Task: estimate the HSE result for Mo2Ru3Al (P4/mmm).
Answer: ΔHf -0.24 eV per atom

Task: estimate the GGA-PBEsol result for Sc2RuAl (Fm-3m).
Answer: ΔHf -0.51 eV per atom

Q: What does MACE-MPA-0 (machine-learned potential) give for Cd3HgZnSTe4 (Cm)?
A: The ΔHf is -0.43 eV per atom.

Task: estimate the r²SCAN result for NiAuAg2 (R3m).
Answer: ΔHf 0.14 eV per atom

Task: estimate the r2SCAN-L result for Ti4IrAg (P4/mmm).
Answer: ΔHf -0.37 eV per atom

Q: What does PET-OMat-S (machine-learned potential) give for Zr2AuGa (Pmmm)?
A: The ΔHf is -0.53 eV per atom.

Task: estimate the rSCAN result for fluorite titania (remark: doubtful: it includes the strain energy of another functional's geometry).
Answer: ΔHf -3.04 eV per atom
When TiO2 (phase not stated) is measured, the formation enthalpy is -3.246 eV/atom (298.15 K).

Q: What does MACE-MPA-0 (machine-learned potential) give for Sc4TiN4 (I4/m)?
A: The ΔHf is -1.72 eV per atom.

Q: What does TPSS give for LiCuInGaTe4 (I-4) (remark: doubtful: it includes the strain energy of another functional's geometry)?
A: The ΔHf is -0.41 eV per atom.

Q: What does PBEsol+D3(BJ) give for NaAlTe2 (P-4m2)?
A: The ΔHf is -0.52 eV per atom.

Task: estimate the HSE06+D3(BJ) result for Zr3S4Se2 (P3m1).
Answer: ΔHf -1.76 eV per atom

Q: What does r²SCAN give for Ti4C3 (I4/mmm)?
A: The ΔHf is -0.92 eV per atom.

Q: What does MACE-MPA-0 (machine-learned potential) give for ZrRhPdAu (Pmmm)?
A: The ΔHf is -0.69 eV per atom.

Task: estimate the r2SCAN+rVV10 result for Sc4AsSb2Bi (P2/m) (remark: doubtful: it includes the strain energy of another functional's geometry).
Answer: ΔHf -1.15 eV per atom

Q: What does GGA-PBEsol give for CdZn2Se2Te (P3m1)?
A: The ΔHf is -0.49 eV per atom.

Task: estimate the GGA-PBEsol result for Hf2TiN (P6_3/mmc).
Answer: ΔHf -0.91 eV per atom

Q: What does PET-OMAD-S (machine-learned potential) give for OsSi4As4 (P1)?
A: The ΔHf is -0.16 eV per atom.

Task: estimate the r²SCAN result for ordered InP0.5Sb0.5 (Pmn2_1).
Answer: ΔHf -0.26 eV per atom

Q: What does MS1 give for Y2HfZrN2O4 (C2) (remark: doubtful: it includes the strain energy of another functional's geometry)?
A: The ΔHf is -2.91 eV per atom.

Task: estimate the PET-OMat-S (machine-learned potential) result for chalcopyrite AgInSe2 (I-42d).
Answer: ΔHf -0.43 eV per atom
In experiments on AgInSe2 (I-42d), the formation enthalpy is -241.8 kJ/mol.

Task: estimate the RPA@r2SCAN result for LiGeNO (R3m).
Answer: ΔHf -1.28 eV per atom

Q: What does MACE-MPA-0 (machine-learned potential) give for Nb2WMo (P4/mmm)?
A: The ΔHf is -0.08 eV per atom.

Q: What does GAM give for double perovskite Ba2ScSbO6?
A: The ΔHf is -2.39 eV per atom.

Task: estimate the rev-vdW-DF2 result for Zr2BC (Amm2).
Answer: ΔHf -0.53 eV per atom